[PBE] Tl₂PdCl₄ [P4/mmm]: calculated minimum vertical gap between the valence and conduction bands = 1.52 eV
[HSE06] TiO(SO₄) [Pnma]: calculated minimum vertical gap between the valence and conduction bands = 3.77 eV, density = 2.78 g/cc, decomposition energy (negative if stable) = -54 meV per atom; vs lab value: TiO(SO4) (phase not stated): density = 2.96 g/cm³
[PBE] K₃SbS₄ [I4̄3m]: calculated minimum vertical gap between the valence and conduction bands = 2.27 eV
[LAK] Rb₂Zn₃SiP₄ [C222]: calculated minimum vertical gap between the valence and conduction bands = 1.17 eV